First-principles data

isolated Pd atom on suspended graphene with a 555-777 reconstructed double vacancy, as adsorbed
functional: r2SCAN+rVV10
remark: the spin state depends on the k-mesh
Hirshfeld atomic spin moment, Pd: 0.00 μ_B
total spin moment M_tot: 0 μ_B